{"formula": "La₂CrVO₆", "sg": "P2₁/c, No. 14", "xc": "r2SCAN+U", "formation energy [eV atom⁻¹]": -3.23}
{"formula": "Na3LaAl2P4", "sg": "P2/m", "xc": "HSE06", "calculated direct band gap [eV]": 1.26}